DFT results

Task: estimate the GGA-PBE result for Al_{Si} (next to 5 Si, 1 Ta and 4 W) in TaW3Si8 (space group Fmmm) (substitution level 1/16).
Answer: unit-cell parameter a 6.482 Å, b-axis lattice constant 6.496 Å, c 15.99 Å, average distance from the dopant site to its 10 nearest neighbors 2.664 Å and per-atom volume change ΔV/V_0 0.733 %

Q: What does WC give for an isolated sheet of MoReS4 (space group Cm) (1L)?
A: The theoretical band gap is 0.0 eV.

Task: estimate the GGA-PBE result for AuMg3 (space group P6_3/mmc).
Answer: theoretical band gap 0.0 eV

Q: What does GGA-PBE give for a (100)-oriented tetragonal yttrium oxychloride surface (d_slab = 9.8 Å)?
A: The conduction band minimum below the vacuum level is 1.8 eV.

Task: estimate the rSCAN result for neutral Li_{i} in wadsleyite (magnesium orthosilicate) (space group Imma) (vs. pure elements, 28 atoms/cell) (remark: doubtful: it includes the strain energy of another functional's geometry).
Answer: formation enthalpy 3.1 eV

Task: estimate the GGA-PBE result for a (110)-oriented ordered TiGe0.5Si1.5 surface (space group C222_1) (d_slab = 6.0 Å).
Answer: mean density of states in a window of roughly ±0.2 eV centred on E_F 0.778 states/eV per atom

Task: estimate the GGA-PBEsol result for a (11-20)-oriented InAlPBi surface (space group R3m) (d_slab = 4.3 Å).
Answer: surface energy per unit area 0.4 J/m2

Q: What does PET-OMAD-S (machine-learned potential) give for Hf_{Zr} in ordered Zr0.25Ti0.75N (space group Pm-3m) (substitution level 1/4)?
A: The substitution energy is -0.2 eV.

Q: What does r2SCAN+D3(BJ) give for a neutral K vacancy in perovskite KZnF3 (space group Pm-3m) (35-atom cell) (remark: doubtful)?
A: The total magnetization of the cell is 1 Bohr magnetons.

Q: What does GGA-PBE give for a (100)-oriented ordered Sc0.6Al0.4N surface (space group C2/m) (d_slab = 8.8 Å) (remark: doubtful: it includes the strain energy of another functional's geometry)?
A: The surface energy per unit area is 3.0 J/m2.

Q: What does HSE06@PBE give for 2H-molybdenum disulfide (ε_biaxial = +1.5%, strain plane (0001))?
A: The theoretical width of the largest electronic gap close to E_F is 1.247 eV and the theoretical HOMO-LUMO gap is 1.247 eV.

Q: What does GGA-PBEsol give for a (010)-oriented PtCu3 surface (space group C2/m) (d_slab = 5.4 Å)?
A: The work function is 4.7 eV.

Q: What does LDA give for neutral Va_{Pb} in PbSnO2 (space group I-4m2) (vs. pure elements, 32 atoms/cell) (remark: doubtful: it includes the strain energy of another functional's geometry)?
A: The formation enthalpy is 2.5 eV.

Q: What does HSE06@PBE give for Te3SeO12 (space group P-1)?
A: The theoretical band gap is 2.0 eV.

Task: estimate the PBEsol+D3 result for a (100)-oriented Ag2AlGaAs2I2 surface (space group C2) (d_slab = 9.2 Å).
Answer: theoretical minimum direct band gap 0.908 eV

Q: What does HSE06@PBE give for Na2HgO2 (space group I4/mmm)?
A: The theoretical width of the largest electronic gap close to E_F is 3.188 eV and the theoretical HOMO-LUMO gap is 3.188 eV.

Task: estimate the AM05 result for a thin film exposing the (10-10) face of potassium hexafluororhodate(IV) (thickness ≈ 10 Å, Rb substituted for the outermost K).
Answer: magnetic moment per atom 0.1 μB/atom

Task: estimate the PET-MAD-S 1.6 (machine-learned potential) result for a (010)-oriented ordered Hf0.5Zr0.5O2 surface (space group Pmmn) (d_slab = 5.4 Å).
Answer: surface energy per unit area 2.0 J/m2

Q: What does PET-OMat-S (machine-learned potential) give for CoAuAl3 (space group P3m1)?
A: The shear modulus (VRH average) is 67.32 GPa, the isotropic Young's modulus in the Voigt–Reuss–Hill (VRH) scheme is 170.8 GPa, the C11 is 202.3 GPa, the C12 is 83.04 GPa, the C13 is 75.90 GPa and the C33 is 231.9 GPa.

Q: What does r²SCAN give for a thin film exposing the (100) face of NaAlSi (thickness ≈ 8 Å, Sn substituted for the outermost Al)?
A: The mean density of states in a window of roughly ±0.2 eV centred on E_F is 0.148 states/eV per atom.

Task: estimate the GGA-PBEsol result for orthorhombic perovskite strontium hafnate (space group Pnma).
Answer: cell volume per atom 13 Å³/atom

Q: What does GGA-PBEsol give for BaSrCa2Nb4O12 (space group I4mm)?
A: The cell volume per atom is 13 Å³/atom.

Task: estimate the PET-OMat-S (machine-learned potential) result for neutral Ge_{C} in Sn3CGe2 (space group P3m1) (vs. pure elements, 24 atoms/cell).
Answer: formation enthalpy -2.7 eV

Q: What does rev-vdW-DF2 give for YP (space group Fm-3m)?
A: The mean density of states in a window of roughly ±0.2 eV centred on E_F is 0.107 states/eV per atom.